formula & case & theory & remark & result \\
\hline
N vacancy near the interface of Si₃N₄ on polar Al₀.₂₅Ga₀.₇₅N surfaces & 5.3 Å from the N-face Al₀.₂₅Ga₀.₇₅N (0001̄) interface (interface 2) into the amorphous Si₃N₄, bonded to 3 Si & HISS & one site in one model; a metastable level in HSE06; includes a wider rearrangement of the stack; not converged with the cell's size; the same calculation in HSE06 missed its lab check & transition level above valence band of Al0.25Ga0.75N (+3/+2) 2.45 eV \\
interstitial H atom near the interface of Al₂O₃ with Al₀.₂₅Ga₀.₇₅N(0001) & 4.6 Å into the Al0.25Ga0.75N from interface 1, the Ga face, (0001), of Al0.25Ga0.75N against Al2O3, bonded to 1 N at charge +1, bonded to 1 Al + 2 Ga at charge -1 & DFT (r2SCAN) & one site in one model; one charge is only metastable; the H stays a proton, with its electrons on the stack's own atoms; the same calculation in HSE06 missed its lab check & transition level above valence band of Al0.25Ga0.75N (+1/0) 3.11 eV \\